Calculated properties

| Crystal | Space group | Functional | Result |
|---|---|---|---|
| LiCa$_{2}$CoN$_{2}$ | P4$_{2}$/mnm | r2SCAN | computed lowest direct bandgap 1.06 eV |
| RbAl(SeO4)2 | P-3 | r2SCAN | conduction-band effective mass parallel to the ab plane 0.60 m0; electron m* (∥ c) 0.78 m0 |
| ZrCo$_{4}$Pd | F$\bar{4}$3m | r2SCAN + SOC | magnetization due to electron spin 0.94 T |
| BaSr$_{2}$CaZn | P4/mmm | r2SCAN | magnetic moment on the barium atom 0.15 μB; magnetic moment on the zinc atom -0.15 μB |
| K$_{3}$Tb$_{2}$YO$_{6}$ | C2/m | r2SCAN | electron effective mass for density of states calculations 1.5 m0; conduction-band effective DOS at 300 K 4.7e+19 per cm³; gap to the next-higher conduction band 0.73 eV; hole effective mass 2.4 m0; hole density-of-states effective mass 4.6 m0; effective valence band density of states (300 K) 2.4e+20 per cm³ |
| V$_{6}$Ga$_{2}$P | P$\bar{6}$2m | r2SCAN | bulk resistivity times mean free path along the axis where the product is largest 28.2 ×10⁻¹⁶ Ω m² |
| Fe7Co2 | P-3m1 | r2SCAN | electric field gradient (EFG) V$_{zz}$ at cobalt nuclei -0.06 ×10²¹ V/m²; Co-site field-gradient asymmetry parameter 0.00; magnitude of the Co quadrupole coupling constant 0.583 MHz; maximum cobalt nuclear quadrupole resonance (NQR) frequency 0.125 MHz |
| Y$_{6}$SbP$_{2}$S$_{3}$ | C2/m | r2SCAN | bare Drude plasma energy 3.88 eV; smallest eigenvalue of the unscreened plasma frequency tensor 3.16 eV; lowest plasmon energy 1.68 eV; width of the transparent region above the plasmon frequency 0.00 eV; solar energy absorption of an opaque layer 54 %; luminous transmittance of a 10 nm thick film 69 % |